Calculated properties

Crystal & Case & Method & Remark & Energy required for desorption of the etch product [eV] \\
\hline
F-terminated m-HfO2(-111) (18.3 F nm⁻²) & reaction Hf(OH)3* + F* → Hf vacancy + HfF(OH)3(g) at a top Hf atom (originally bonded to 6 F; already out on the surface, 6.3 Å from its lattice site), for a reconstructed variant of the surface, lateral cell area 1.31 nm² & RPBE//r2SCAN+rVV10 & not checked against measurements; includes a rearrangement of the surface; the surface has many rebuilt forms, and lower ones may exist; the surface is metastable, as it has a lower form & 0.66 \\
fluorinated α-Al2O3(0001) with 15.3 F/nm² & reaction Al(SCH3)3* → Al vacancy + Al(SCH3)3(g) at a top Al atom (originally bonded to 3 O and 3 F), cell area 1.37 nm² & RPBE//r2SCAN+rVV10 & not checked against measurements & -0.47 \\
amorphous AlF3 & reaction Al(NH3)2* + 3 F* → Al vacancy + AlF3(NH3)2(g) at a top Al atom (originally bonded to 5 F), cell area 1.39 nm² & RPBE//r2SCAN+rVV10 & not checked against measurements; one site of one small amorphous model & 1.86 \\
CdF2(111) & reaction Cd(OCH3)2* → Cd vacancy + Cd(OCH3)2(g) at a top Cd atom (originally bonded to 7 F), 1.50 nm² cell & rev-vdW-DF2//r2SCAN+rVV10 & not checked against measurements; a state may be metastable & 4.10 \\